Task: estimate the r2SCAN+D3(BJ) result for triclinic ordered KInAs₀.₅P₀.₅ (#2).
Answer: computed band gap Eg 0.87 eV

Q: What does DFT-r2SCAN give for a neutral Al interstitial in Ga3Al4As6Sb (Imm2) (28-atom cell, from the pure elements)?
A: The ΔEf is 3.12 eV.

Q: What does DFT-HSE06 give for the (10-10) face of rhombohedral V₃Mo₃Sb₂ (#155) (slab thickness = 8.1 Å)?
A: The N(E) within ~0.2 eV of EF is 0.467 states/eV per atom.

Q: What does DFT-r2SCAN give for Al_Zn (site 2 of 3) in monoclinic CaSc₂Zn₉ (#12) (1 of 27 replaced)?
A: The ΔE_sub is 0.00 eV.

Task: estimate the DFT (LDA) result for neutral V_Ni (4-fold site) in tetragonal La₂Ni₃Zn₅ (#115) (30-site supercell, all Δμ = 0 relative to the elemental phases) (remark: doubtful: it includes the strain energy of another functional's geometry).
Answer: ΔEf 1.04 eV

Q: What does optPBE-vdW give for the (010) face of orthorhombic PuOsB₄ (#65) (slab thickness = 9.4 Å) (remark: not the ground state; doubtful: it includes the strain energy of another functional's geometry)?
A: The surface energy σ is 2.72 J m⁻².

Q: What does rVV10 give for triclinic Sb₆Se₄Te₅ (#2)?
A: The computed HOMO-LUMO gap is 0.000 eV.

Task: estimate the r2SCAN+SOC result for an ultrathin sheet of monoclinic ordered ZrS₁.₂₅Se₀.₂₅Te₀.₅ (#6) (2 monolayers) (remark: doubtful).
Answer: electron affinity χ 5.17 eV

Task: estimate the DFT-r2SCAN result for neutral Oᵢ in orthorhombic Ti₄MoSi₃ (#65) (32-site supercell, all Δμ = 0 relative to the elemental phases).
Answer: ΔEf -3.55 eV

Q: What does DFT-r2SCAN give for P_Ge (site 3 of 5) in orthorhombic SnGe₅Si₈ (#44) (1 of 10 replaced) (remark: doubtful)?
A: The ΔE_sub is 0.53 eV.

Task: estimate the r2SCAN+D3(BJ) result for P substituting for As (3-fold site) in Te3As4 (R-3m) (1 in 16) (remark: doubtful).
Answer: N(E) within ~0.4 eV of EF 0.228 states/eV per atom

Task: estimate the DFT (LDA) result for the (10-10) surface of GaAl2As3 (P63mc) (10.4 Å film).
Answer: computed minimum direct energy gap 1.152 eV